Mg2ZnO3 in Immm, (001) surface, 13.6 Å film; PBE; E_surf 2.0 J/m2
rhombohedral Bi in R-3m, (0001) surface, 15.5 Å film; LDA (remark: doubtful: it includes the strain energy of another functional's geometry); E_surf 0.3 J/m2; vs expt.: Bi (phase not stated): mean surface energy = 0.501 J/m² (509 to 518 K)
MnFe5 in C2/m, (100) surface, 3.4 Å film; PBEsol; E_surf 3.1 J/m2
Pb4SnSe5 (lead tin selenide) in I4/mmm, (110) slab, 9.1 Å thick film; PBEsol; E_surf 0.3 J/m2
sodium zinc antimonide in P4/nmm, (100) slab, 4.4 Å thick film; PET-OMat-S (machine-learned potential); E_surf 0.3 J/m2
B1 zirconium(III) nitride, (001) slab, 20.5 Å thick film; r2SCAN; E_surf 1.5 J/m2
V2MnCoSb2 (vanadium manganese cobalt antimonide) in R3m, (11-20) slab, 8.3 Å thick film; LDA (remark: doubtful: it includes the strain energy of another functional's geometry); E_surf 2.2 J/m2
lanthanum aluminium oxide in I4/mcm, (100) slab, 5.4 Å thick film; MACE-MPA-0 (machine-learned potential); E_surf 1.0 J/m2
tetragonal germanium(IV) oxide, (100) slab, 6.6 Å thick film; PBE (remark: doubtful: it includes the strain energy of another functional's geometry); E_surf 0.8 J/m2
SSe2Zn3 in P3m1, (11-20) slab, 6.0 Å thick film; PBEsol (remark: doubtful: it includes the strain energy of another functional's geometry); E_surf 0.5 J/m2
hcp Rh in P63/mmc, (11-20) surface, 5.5 Å film; LDA (remark: doubtful: it includes the strain energy of another functional's geometry); E_surf 3.1 J/m2
MnNi4 intermetallic in I4/mmm, (110) slab, 3.4 Å thick film; MEAM (force field); E_surf 1.9 J/m2
NiAs-type nickel monoantimonide, (11-20) slab, 3.9 Å thick film; CHGNet 0.3.0 (machine-learned potential); E_surf 0.7 J/m2
AsIn5P2Sb2 in R3m, (11-20) slab, 4.4 Å thick film; MACE-MPA-0+D3(BJ) (machine-learned potential); E_surf 0.5 J/m2
strontium in Im-3m, (001) slab, 21.0 Å thick film; r2SCAN; E_surf 0.4 J/m2
B2GaN3 in Imm2, (100) slab, 6.8 Å thick film; PBEsol; E_surf 1.8 J/m2
Pb3STe2 in P-3m1, (10-10) slab, 15.6 Å thick film; PBE; E_surf 0.3 J/m2
θ-aluminum(III) oxide in C2/m, (001) slab, 10.9 Å thick film; SCAN (remark: doubtful: it includes the strain energy of another functional's geometry); E_surf 1.7 J/m2; vs expt.: Al2O3 (phase not stated): mean surface energy = 0.905 J/m² (face)
BeHg2Zn2Te5 (beryllium mercury zinc telluride) in R3m, (11-20) slab, 6.6 Å thick film; PBE; E_surf 0.1 J/m2
hexagonal niobium disilicide, (0001) slab, 4.4 Å thick film; PBEsol; E_surf 2.4 J/m2
TiSi in Cmmm, (100) surface, 10.8 Å film; SevenNet-l3i5 (machine-learned potential); E_surf 1.4 J/m2
zincblende magnesium selenide, (110) slab, 10.5 Å thick film; PBEsol; E_surf 0.5 J/m2
PdCo2Si6 (palladium cobalt silicide) in P-3m1, (10-10) slab, 9.8 Å thick film; PBEsol; E_surf 1.9 J/m2
metacinnabar (mercury(II) sulfide), (110) slab, 8.4 Å thick film; PET-OMat-S (machine-learned potential); E_surf 0.1 J/m2
fcc copper, (110) slab, 5.1 Å thick film; EAM (force field); E_surf 1.5 J/m2; vs expt.: Cu (Fm-3m): mean surface energy = 1.67 J/m² (solid-vapour, used for boundary data at 1065 C)
thallium bismuth disulfide in R-3m, (11-20) slab, 4.2 Å thick film; MACE-MPA-0 (machine-learned potential); E_surf 0.2 J/m2
GeO4Sn in P21/c, (010) slab, 9.4 Å thick film; PBE; E_surf 0.9 J/m2
zirconium titanate in C2/m, (110) slab, 3.7 Å thick film; PBEsol; E_surf 0.7 J/m2
diiron trioxide in R-3c, (10-11) slab, 7.8 Å thick film; PET-OMat-S (machine-learned potential); E_surf 1.4 J/m2; vs expt.: Fe2O3 (haematite, R-3c): mean surface energy = 1.357 J/m² (surface free energy in vacuo)
β-trisilicon tetranitride, (0001) slab, 7.3 Å thick film; PBE (remark: doubtful: it includes the strain energy of another functional's geometry); E_surf 2.7 J/m2; vs expt.: Si3N4 (phase not stated): mean surface energy = 1.8 J/m² (clean powder)
HfZr3 in P-6m2, (11-20) surface, 7.9 Å film; RPBE (remark: doubtful: it includes the strain energy of another functional's geometry); E_surf 1.6 J/m2
Cd5Se4Te in I-4m2, (100) slab, 8.9 Å thick film; PBE; E_surf 0.2 J/m2